{"formula": "double perovskite LiBa2ReO6", "sg": "Fm-3m, no. 225", "xc": "DFT-r2SCAN", "density [g/cc]": 6.99, "ΔE vs. competing phases [meV/atom]": -89, "cohesive energy Ec [eV per atom]": 5.62}
{"formula": "orthorhombic BiCu2O2(PO4)", "sg": "Pnma, no. 62", "xc": "r²SCAN+rVV10", "magnetization M [μB/atom]": 0.00}